Simulation summary

DFT-r2SCAN predicts that K2AlOHF5 (P2) has a V/N of 13.8 Å^3/atom. DFT-r2SCAN predicts that LiFe3AlSi3N8 (P-4) has a V/N of 10.3 Å^3/atom. DFT-r2SCAN predicts that ordered GeSe0.5S0.5 (Pmc2_1) has a V/N of 23.4 Å^3/atom. DFT-r2SCAN predicts that MnSi4P5 (P1) has a V/N of 16.2 Å^3/atom.